According to HSE06, TiN(111)/Si(111) interface with Ge substituted for Si (1.95×10¹⁴ per cm²) (remark: an idealized interface; the same calculation in r2SCAN failed its lab check) has a ΔE vs. main interface site (Si site, Si interior) of 0.03 eV and a substitutional impurity energy in the third atomic plane of silicon, referenced to the principal interface site of 0.00 eV.
According to r²SCAN+rVV10, rhombohedral molybdenum diboride (01-12)/cubic rubidium hexachlorostannate (111) has a shortest interfacial contact distance of 1.92 Å and an interface dipole (ID) of 0.09 eV.
At the r²SCAN+rVV10 with HSE06 band edges level, the cubic barium fluoride (110)/titanium dioxide (110) (P42/mnm) interface shows a valence band step from the substrate to the film of -1.65 eV and a conduction band step from the substrate to the film of 3.81 eV.
At the r²SCAN+rVV10 level, iridium(111) deposited on sodium oxide (111) shows an interlayer distance at the interface of 2.92 Å.
According to r²SCAN with HSE06 band edges, a film of Zr5Si3 on silicon(110), with Pt segregated at the interface (remark: this method failed its lab check) has an n-type SBH of 0.67 eV and a p-type SBH of 0.45 eV.
At the r²SCAN+rVV10 level, cubic cesium tellurium bromide (111)/rhombohedral Bi2Te2Se(0001) shows a work of interfacial separation of 0.22 J/m^2, a shortest interfacial contact distance of 3.77 Å and an interface dipole (ID) of -0.19 eV.
According to r²SCAN+rVV10, B2 TbZn(100)/rhombohedral zinc carbonate (10-14) (remark: this method failed a lab check: work of separation) has a work of interfacial separation of 1.77 J/m^2.
According to r²SCAN+rVV10 with HSE06 band edges, the cubic germanium(111)/triclinic Bi4O7(010) interface has a valence band step from the substrate to the film of 1.12 eV and a conduction band step from the substrate to the film of -0.30 eV.